crystal	space group	case	functional	remark	result
PdNiGe2	P21/m	-2.25% uniaxial strain along [010]	GGA-PBEsol	doubtful	energy relative to the unstrained cell 2.110 meV/atom
hexagonal GaTlSeTe	P-6m2	-0.75% uniaxial strain along [1-100]	PBE+D3(BJ)	-	energy relative to the unstrained cell 0.263 meV/atom; uniaxial stress, positive in tension -0.287 GPa
orthorhombic-I HfO2	-	+1.6% biaxial strain in the (001) plane	CHGNet 0.3.0 (machine-learned potential)	-	energy relative to the unstrained cell 6.615 meV/atom; mean in-plane stress, positive in tension 5.487 GPa
cubic SnTe	-	+2.4% uniaxial strain along [110], other dimensions held	vdW-DF-cx	-	energy relative to the unstrained cell 4.071 meV/atom; uniaxial stress, positive in tension 1.736 GPa
monoclinic Al2Ga3InP6	Pm	+1.5% uniaxial strain along [010], other dimensions held	GGA-PBE	-	energy relative to the unstrained cell 2.059 meV/atom; uniaxial stress, positive in tension 2.069 GPa
fcc Co	-	+1.2% biaxial strain in the (001) plane	EAM (force field)	-	energy relative to the unstrained cell 2.374 meV/atom; mean in-plane stress, positive in tension 2.696 GPa
YNbO4	P21/c	-2.4% uniaxial strain along [001]	PET-OMAD-S (machine-learned potential)	-	energy relative to the unstrained cell 3.119 meV/atom; uniaxial stress, positive in tension -3.189 GPa
rhombohedral SiGe	R-3m	+1% biaxial strain in the (0001) plane, other dimensions held	GGA-PBEsol	-	energy relative to the unstrained cell 2.713 meV/atom; mean in-plane stress, positive in tension 1.998 GPa
Sr2BiTaO6	Amm2	+1% biaxial strain in the (010) plane	WC	-	energy relative to the unstrained cell 0.974 meV/atom; mean in-plane stress, positive in tension 0.918 GPa
monoclinic Ni3Pt3GeSi5	Pm	+1.2% shear strain between [010] and [001]	SevenNet-0 (machine-learned potential)	-	energy relative to the unstrained cell -0.238 meV/atom; shear stress -0.381 GPa
SrCaO2	R-3m	+2.4% uniaxial strain along [0001]	MACE-MPA-0 (machine-learned potential)	-	energy relative to the unstrained cell 4.536 meV/atom; uniaxial stress, positive in tension 3.865 GPa
monoclinic ZrCaO3	Cm	-2.4% biaxial strain in the (010) plane	MACE-MPA-0 (machine-learned potential)	-	energy relative to the unstrained cell 9.325 meV/atom; mean in-plane stress, positive in tension -5.058 GPa
tetragonal WZrTe8	P422	+2.4% uniaxial strain along [110], other dimensions held	PET-OMat-S (machine-learned potential)	-	energy relative to the unstrained cell 2.870 meV/atom; uniaxial stress, positive in tension 1.194 GPa
tetragonal ZnIr2B2	I4/mmm	-3.6% biaxial strain in the (001) plane, other dimensions held	GGA-PBE	-	energy relative to the unstrained cell 51.56 meV/atom; mean in-plane stress, positive in tension -21.99 GPa
sulvanite-type TaCu3Se4	P-43m	-1.5% uniaxial strain along [111]	PET-OMat-S (machine-learned potential)	-	energy relative to the unstrained cell 0.647 meV/atom; uniaxial stress, positive in tension -0.603 GPa
HfTiO4	Cm	+1% uniaxial strain along [010]	GGA-PBE	-	energy relative to the unstrained cell 0.787 meV/atom; uniaxial stress, positive in tension 1.876 GPa